DFT results

formula & case & method & remark & ΔE_HOMO relative to the polar Pca2_1 phase, aligned at the anions [eV] & ΔEC relative to the polar Pca21 phase (aligned at the anions) [eV] \\
\hline
antipolar Pbca phase of HfO₂ with 6.25% of the cations replaced by Al, another 6.25% by Gd and 3.12% of the O atoms removed for charge compensation & unstressed, disorder represented by a single Hf₂₈Al₂Gd₂O₆₂ quasirandom cell & HSE06 on r2SCAN+rVV10 geometries & not checked against measurements; the polar phase is strongly distorted; 4f levels left out & -0.09 & -0.13 \\
(Sr, Mo):ZrO₂, antipolar orthorhombic Pbca, Sr/(all cations) = 6.25%, Mo/(all cations) = 6.25% & unstressed, disorder represented by a single Zr₂₈Sr₂Mo₂O₆₄ quasirandom cell & HSE06 on r2SCAN+rVV10 geometries & not checked against measurements & 0.03 & -0.16 \\